{"compound": "intermediate minimum on the potential energy surface for the gas-phase ligand exchange MoF6 + Al(CH3)2Cl → MoClF5 + Al(CH3)2F", "system": "singlet, with both the old and the new bonds", "method": "PW6B95-D3(BJ)//ωB97X-D3(BJ)", "remark": "not checked against measurements", "enthalpy relative to the separated reactants at 298 K [kJ/mol]": -42.4}
{"compound": "reactant complex (RC) for the insertion reaction SiH2Cl2 + SiH2 → SiH3SiHCl2 in the gas phase", "system": "singlet", "method": "PBE0-D3(BJ)//ωB97X-D3(BJ)", "remark": "not checked against measurements", "enthalpy relative to the separated reactants at 298 K [kJ/mol]": -48.9}
{"compound": "intermediate minimum on the potential energy surface for the gas-phase ligand exchange Co(CH2CHCH2)(CO)3 + Al(CH3)2Cl → CoCl(CO)3 + Al(CH2CHCH2)(CH3)2", "system": "singlet, with both the old and the new bonds", "method": "ωB97M-V//ωB97X-D3(BJ)", "remark": "not checked against measurements", "enthalpy relative to the separated reactants at 298 K [kJ/mol]": 3.2}
{"compound": "an intermediate of the gas-phase ligand exchange TiI4 + AlCl3 → TiClI3 + AlCl2I", "system": "singlet, with both the old and the new bonds", "method": "PBE0-D3(BJ)//ωB97X-D3(BJ)", "remark": "not checked against measurements", "enthalpy relative to the separated reactants at 298 K [kJ/mol]": -57.1}
{"compound": "the reactant complex of the gas-phase reaction CoCp(CO) + C6H5OH → CoH(OC6H5)Cp(CO)", "system": "triplet; second reactant: a molecular model of a phenolic hydroxyl; surface modeled: an oxidised carbon mask, or a resist", "method": "PW6B95-D3(BJ)//ωB97X-D3(BJ)", "remark": "not checked against measurements", "enthalpy relative to the separated reactants at 298 K [kJ/mol]": -24.7}
{"compound": "intermediate of the gas-phase ligand exchange Ni(tmeda)Cl2 + AlH(CH3)2 → NiH(tmeda)Cl + Al(CH3)2Cl", "system": "triplet, with both the old and the new bonds; tmeda: tetramethylethylenediamine", "method": "ωB97M-V//ωB97X-D3(BJ)", "remark": "not checked against measurements", "enthalpy relative to the separated reactants at 298 K [kJ/mol]": -133.2}
{"compound": "reactant complex of the gas-phase ligand exchange MoCp2Cl2 + AlH3 → MoHCp2Cl + AlH2Cl", "system": "singlet", "method": "PBE0-D3(BJ)//ωB97X-D3(BJ)", "remark": "not checked against measurements", "enthalpy relative to the separated reactants at 298 K [kJ/mol]": -112.0}
{"compound": "intermediate minimum on the potential energy surface for the gas-phase ligand exchange HfCl4 + AlI3 → HfCl3I + AlClI2", "system": "singlet, with both the old and the new bonds", "method": "ωB97M-V//ωB97X-D3(BJ)", "remark": "not checked against measurements", "enthalpy relative to the separated reactants at 298 K [kJ/mol]": -70.0}
{"compound": "MoOCl4···C6H5OH reactant complex on the gas-phase pathway to MoO(OC6H5)Cl3 + HCl", "system": "singlet; second reactant: a molecular model of a phenolic hydroxyl; surface modeled: an oxidised carbon mask, or a resist", "method": "r2SCAN-D4//ωB97X-D3(BJ)", "remark": "not checked against measurements", "enthalpy relative to the separated reactants at 298 K [kJ/mol]": -46.3}
{"compound": "initial complex of Rh(CH2CHCH2)(CO)2 with AlCl3 on the gas-phase ligand-exchange pathway to RhCl(CO)2 + Al(CH2CHCH2)Cl2", "system": "singlet", "method": "r2SCAN-D4//ωB97X-D3(BJ)", "remark": "not checked against measurements", "enthalpy relative to the separated reactants at 298 K [kJ/mol]": -101.1}
{"compound": "prereaction complex for gas-phase formation of MoO2(CH3O)I and HI from MoO2I2 and CH3OH by protonolysis", "system": "singlet", "method": "ωB97M-V//ωB97X-D3(BJ)", "remark": "not checked against measurements", "enthalpy relative to the separated reactants at 298 K [kJ/mol]": -45.5}
{"compound": "product complex of the gas-phase reaction MoF6 + Si(OH)(NH2)3 → Mo(OSi(NH2)3)F5 + HF", "system": "singlet; second reactant: a molecular model of a silanol on nitride; surface modeled: silicon nitride", "method": "PBE0-D3(BJ)//ωB97X-D3(BJ)", "remark": "not checked against measurements", "enthalpy relative to the separated reactants at 298 K [kJ/mol]": -86.5}
{"compound": "intermediate minimum on the potential energy surface for the gas-phase ligand exchange NbCl5 + AlH(CH3)2 → NbHCl4 + Al(CH3)2Cl", "system": "singlet, with both the old and the new bonds", "method": "r2SCAN-D4//ωB97X-D3(BJ)", "remark": "not checked against measurements", "enthalpy relative to the separated reactants at 298 K [kJ/mol]": -134.7}
{"compound": "prereaction complex for gas-phase formation of W(NH2NH)Cl4 and HCl from WCl5 and N2H4 by protonolysis", "system": "doublet", "method": "r2SCAN-D4//ωB97X-D3(BJ)", "remark": "not checked against measurements; strong spin-orbit coupling is left out", "enthalpy relative to the separated reactants at 298 K [kJ/mol]": -126.9}
{"compound": "the product complex of the gas-phase protolysis Rh(Me-amd)(CO)2 + HCl → RhCl(CO)2 + HMe-amd", "system": "singlet; HMe-amd: N,N'-dimethylacetamidine, Me-amd: N,N'-dimethylacetamidinate", "method": "r2SCAN-D4//ωB97X-D3(BJ)", "remark": "not checked against measurements", "enthalpy relative to the separated reactants at 298 K [kJ/mol]": -131.5}
{"compound": "reactant complex of the gas-phase oxidative addition Ru(chd)(CO)2 + H2O → RuH(chd)(OH)(CO)2", "system": "singlet; chd: 1,3-cyclohexadiene", "method": "PW6B95-D3(BJ)//ωB97X-D3(BJ)", "remark": "not checked against measurements", "enthalpy relative to the separated reactants at 298 K [kJ/mol]": -43.7}
{"compound": "product complex of the gas-phase ligand exchange Cu(dmap)2 + SiH2Cl2 → Cu(dmap)Cl + SiH2ClOCH(CH2N(CH3)2)(CH3)", "system": "doublet; dmap: 1-dimethylamino-2-propoxide", "method": "PBE0-D3(BJ)//ωB97X-D3(BJ)", "remark": "not checked against measurements", "enthalpy relative to the separated reactants at 298 K [kJ/mol]": -128.5}
{"compound": "Ga(CH3)3···CH3 pre-reaction complex for gas-phase abstraction leading to Ga(CH2)(CH3)2 + CH4", "system": "doublet", "method": "ωB97M-V//ωB97X-D3(BJ)", "remark": "not checked against measurements", "enthalpy relative to the separated reactants at 298 K [kJ/mol]": -18.0}
{"compound": "intermediate of the gas-phase ligand exchange Ir(acac)(CO)2 + SiH2I2 → IrI(CO)2 + SiH2IOC(CH3)(CHC(CH3)(O))", "system": "singlet, with both the old and the new bonds; acac: acetylacetonate", "method": "PW6B95-D3(BJ)//ωB97X-D3(BJ)", "remark": "not checked against measurements", "enthalpy relative to the separated reactants at 298 K [kJ/mol]": 58.6}
{"compound": "reactant complex of the gas-phase abstraction Mo(PhEt)2 + H → Mo(cyclo[C(CHCH3)CHCHCHCHCH])(PhEt) + H2", "system": "doublet; PhEt: ethylbenzene", "method": "ωB97M-V//ωB97X-D3(BJ)", "remark": "not checked against measurements", "enthalpy relative to the separated reactants at 298 K [kJ/mol]": 0.6}
{"compound": "the reactant complex of the gas-phase ligand exchange AlF3 + SiCl4 → AlClF2 + SiCl3F", "system": "singlet", "method": "r2SCAN-D4//ωB97X-D3(BJ)", "remark": "not checked against measurements", "enthalpy relative to the separated reactants at 298 K [kJ/mol]": -44.0}
{"compound": "reaction intermediate on the gas-phase addition pathway from MoO2Cl2 and BH3 to MoH(O)(BH2O)Cl2", "system": "singlet, with both the old and the new bonds", "method": "ωB97M-V//ωB97X-D3(BJ)", "remark": "not checked against measurements", "enthalpy relative to the separated reactants at 298 K [kJ/mol]": -72.0}
{"compound": "gas-phase adduct of RhCl(CO)2 with Si2H6 preceding oxidative addition to form Rh(SiH3)2Cl(CO)2", "system": "singlet", "method": "r2SCAN-D4//ωB97X-D3(BJ)", "remark": "not checked against measurements", "enthalpy relative to the separated reactants at 298 K [kJ/mol]": -89.5}
{"compound": "the product complex of the gas-phase ligand exchange HfI4 + Si2H6 → HfHI3 + SiH3SiH2I", "system": "singlet", "method": "ωB97M-V//ωB97X-D3(BJ)", "remark": "not checked against measurements", "enthalpy relative to the separated reactants at 298 K [kJ/mol]": 72.4}